HSE06 ΔSCF on r2SCAN geometries predicts that an In atom (with a share of the trapped electrons; neighbours O at 2.23, 2.27, 2.32, 2.35 and 2.39 Å; nearest metal In at 2.86 Å; 1.78 Å from the defect) at an O vacancy with one H 3.2 Å away (charge -1; as H on metal; the missing O was bonded to 4 In; the metals nearest to the vacant site are In at 1.8 Å, In at 1.8 Å, In at 2.4 Å, In at 3.8 Å and In at 3.8 Å) in a-In-Ga-O (cation ratio In:Ga = 3:1) (remark: not checked against measurements; a learned potential made the glass; metals trap two of the electrons, and in HSE06 such forms are almost never as stable as charge +1; without the cell's charged background, about 0.2 eV higher per unit of positive charge) has an indium 3d core-level binding energy minus its mean value in the film without defects of -0.26 eV.